DFT results

CCSD(T)//ωB97X-D3(BJ) run on the gas-phase dissociation PtI4 → PtI3 + I (remark: not checked against measurements) finished: bond dissociation energy (BDE) at 0 K = 0.95 eV
DD-r2SCAN run on monoclinic HfO2 [P21/c], interstitial Ag, net spin 0 μB at charge +3 and 1 μB at charge +2 (remark: such values missed their lab check) finished: photoluminescence linewidth at 0 K for recombination of a conduction-band electron with the defect in charge state +3 = 0.62 eV
ωB97M-V//ωB97X-D3(BJ) run on ZnF⁻ + H dissociation channel of isolated ZnHF⁻ (remark: not checked against measurements) finished: fragmentation energy at 0 K = 1.56 eV
GGA-PBEsol run on L12 Al3Sc [Pm-3m], silver at the aluminum position (remark: not checked against measurements) finished: change in defect formation energy at -1.5% volumetric strain under hydrostatic deformation = 15 meV, change in defect formation energy at +1.5% volumetric strain under hydrostatic deformation = -14 meV, strain-induced change in formation energy for the most favourable defect orientation, (001) biaxial strain of -2% = 13 meV, strain-induced change in formation energy for the most favourable defect orientation, (001) biaxial strain of +2% = -57 meV, formation energy at -1% strain under [100] uniaxial stress relative to the unstrained crystal, energetically most favourable orientation = -8 meV, formation energy at +1% strain under [100] uniaxial stress relative to the unstrained crystal, energetically most favourable orientation = -13 meV
CCSD(T)//ωB97X-D3(BJ) run on gaseous InHFCl, name: chlorofluorohydridoindium (remark: not checked against measurements) finished: vertical ionization energy = 11.71 eV, adiabatic ionization energy (AIE) = 11.00 eV, vertical electron affinity = 0.32 eV, adiabatic EA = 1.60 eV, anion vertical detachment energy = 2.66 eV
r2SCAN-D4//ωB97X-D3(BJ) run on gas-phase dissociation In(NEtMe)3 → In(NEtMe)2 + NEtMe (remark: not checked against measurements) finished: bond dissociation energy (BDE) at 0 K = 1.91 eV
r2SCAN+rVV10 run on initially bare anatase TiO2(101) surface at an adsorbed HF coverage of 0.9 nm⁻², 1.16 nm² cell (remark: from a provisional projection) finished: mean F-Ti ICOHP for added F bonded to 1 Ti = -5.78 eV, ICOBI bond index of the F–Ti bonds, averaged over added F with Ti coordination number 1 = 0.84
HSE06-D3(BJ)//r2SCAN+rVV10 run on unpassivated surface of amorphous InGaZnO4, etch step *InF + HF(g) → *InF-F + H (on 1 O) (HF splitting its H-F bond; once the site has reacted with 1 HF), at a site with one In that starts bonded to O at 1.98, O at 2.07, O at 2.15, O at 2.56 and F at 2.09 Å, 1.16 nm² cell (remark: not checked against measurements; one patch of a glass that a learned potential made) finished: E_ads of the reactant (negative if bound) = -1.30 eV, ΔE (separated reactants → product) = -1.37 eV